{"compound": "C3 Ge3 Hf2 Si4", "space_group": "No. 156", "method": "PET-OMAD-S (machine-learned potential)", "modulus of rigidity (Hill average) [GPa]": 30.54, "VRH-averaged elastic modulus E [GPa]": 83.77, "elastic tensor component C11 [GPa]": 150.0, "elastic tensor component C12 [GPa]": 76.07, "elastic tensor component C13 [GPa]": 97.00, "elastic tensor component C33 [GPa]": 138.2}
{"compound": "C4 Si3 Ti1", "space_group": "No. 156", "method": "MACE-MPA-0 (machine-learned potential)", "elastic tensor component C44 [GPa]": 57.57, "ν_VRH": 0.295, "longitudinal sound velocity vl (polycrystalline) [km s⁻¹]": 9.944, "polycrystalline shear wave velocity [km s⁻¹]": 5.357, "θD from the mean sound velocity [K]": 794.4}
{"compound": "Ge1 Se2 Zn1", "system": "isolated sheet, at the lattice parameters of CdGeSe₂", "method": "DFT (PBEsol)", "mean distance to the closest neighbouring atom [Å]": 2.516, "thickness between the outermost atoms [Å]": 4.256, "mean bond length between the Zn site and its 4 nearest neighbours [Å]": 2.459}
{"compound": "SnSiC2", "space_group": "P-4m2", "system": "+2.4% biaxial strain in the (001) plane", "method": "GW (G₀W₀@PBE)", "calculated band-gap energy [eV]": 1.9}
{"compound": "Re1 S1 Te1", "space_group": "No. 160", "method": "DFT (PBEsol)", "D(E) averaged from about 0.2 eV below to about 0.2 eV above EF [states/eV per atom]": 0.739, "avg. Fermi velocity vF [10⁵ m/s]": 3.264}
{"compound": "VMoN2", "space_group": "P3m1", "system": "P3m1 order with 12% unlike pairs", "method": "DFT (PBEsol)", "lattice parameter a [Å]": 2.781, "lattice parameter c [Å]": 10.91, "volumetric mass density [g/cm3]": 7.948, "mean distance to the closest neighbouring atom [Å]": 2.088}
{"compound": "Cd2 S3 Se1 Zn2", "space_group": "No. 156", "system": "(0001)-plane biaxial strain: -3%", "method": "DFT (PBEsol)", "lattice parameter a [Å]": 3.875, "lattice parameter c [Å]": 13.48, "volumetric mass density [g/cm3]": 5.027, "mean distance to the closest neighbouring atom [Å]": 2.393, "minimum first-shell distance around Zn [Å]": 2.292, "largest Zn–ligand distance in the first coordination shell [Å]": 2.433}
{"compound": "C3 Ge4 Pb3 Si4", "space_group": "No. 160", "method": "rVV10", "formation energy per atom [eV atom⁻¹]": 0.5}
{"compound": "B2 RuSi", "method": "r2SCAN meta-GGA", "remark": "without LO-TO splitting", "maximum zone-center phonon frequency (no LO-TO splitting) [1/cm]": 237}
{"compound": "Ge1 Sb2 Se2 Te2", "system": "isolated sheet, uniaxial ε = +2.25% along the shortest lattice translation", "method": "HSE06 hybrid DFT", "remark": "doubtful: the k-points may have missed a band edge, or a crossing of bands", "calculated band-gap energy [eV]": 0.9}
{"compound": "ScVAs2I2", "space_group": "Cm", "method": "PBE+D3(BJ)", "formation energy per atom [eV atom⁻¹]": -0.6}
{"compound": "Ba1 S3 Sr2", "space_group": "No. 164", "method": "AM05", "remark": "doubtful: it includes the strain energy of another functional's geometry", "formation energy per atom [eV atom⁻¹]": -2.0}